Calculated properties

At the r2SCAN level, K2BiAsSnS6 (space group P3) (+3% biaxial strain in the (0001) plane) shows an electron effective mass of 0.70 m_e.
At the PBEsol level, Sr2ZrPbO6 (space group P4/m) shows an electron effective mass of 0.33 m_e.
According to PBEsol, Al7As6Sb (space group I-4m2) has a density of 3.792 g/cm³, a mean distance to the nearest neighbour of 2.481 Å, a lattice constant a of 4.071 Å and a mean distance from the Al site to its 4 nearest neighbours of 2.491 Å.
At the PBE level, MnSn (space group P4/mmm) shows a density of states within about 0.2 eV of the Fermi level of 0.747 states/eV per atom, a mean Fermi velocity of 4.961 10⁵ m/s, a spin polarisation near the Fermi level of -27.17 % and a largest spin moment on one atom of 3.349 μB.
At the PBEsol level, hcp Al (space group P63/mmc) shows a lowest optical phonon at the zone centre (negative if imaginary) of 140.8 cm⁻¹.
According to PBE, MnZnSb2O7 (space group C2) (+0.8% [010] uniaxial strain) has a volume of 15.0 Å³/atom.
At the PBEsol level, Ga2AlAs3 (space group Imm2) (-2% biaxial strain in the (001) plane) shows a longest distance from Al to its first shell of neighbours of 2.442 Å and a strain normal to the (001) plane of 1.860 %.
At the PBEsol level, PtNiSi2 (space group P2_1) (+3% biaxial strain parallel to (001)) shows a lattice constant a of 5.970 Å, a lattice constant b of 5.551 Å, a lattice constant c of 6.575 Å, a density of 9.448 g/cm³, a mean distance to the nearest neighbour of 2.354 Å and a shortest distance from Pt to its first shell of neighbours of 2.405 Å.
According to PBE+D3(BJ), Re4S3Se2Te3 (space group P3m1) has a density of states within about 0.4 eV of the Fermi level of 0.753 states/eV per atom, a spin polarisation near the Fermi level of 9.79 % and a largest spin moment on one atom of 0.410 μB.
At the PBE level, Sr2BiTaO6 (space group P4/mmm) shows a density of states within about 0.2 eV of the Fermi level of 0.101 states/eV per atom.
According to r2SCAN, Mg3Pb5S7Se (space group R3m) (+1.6% biaxial strain parallel to (0001)) has a strain normal to the (0001) plane of -1.319 %.
According to PBE+D3(BJ), SnGeS2Se2 (space group P2/m) has a lowest optical phonon at the zone centre (negative if imaginary) of 69.96 cm⁻¹.
According to PBEsol, Au2C (space group P4_2/mnm) has a density of 14.79 g/cm³, a mean distance to the nearest neighbour of 2.129 Å, a lattice constant a of 4.980 Å, a lattice constant c of 3.678 Å and a mean distance from the Au site to its 3 nearest neighbours of 2.247 Å.
According to vdW-DF-C09, TaSnPt2S8 (space group P2/m) has a volume of 19.5 Å³/atom.
At the PBEsol level, BiInGa2O6 (space group P-3m1) shows a computed band gap of 0.83 eV.
At the r2SCAN level, Rb2Mn3HfF12 (space group R-3m) shows a largest spin moment on one atom of 4.620 μB.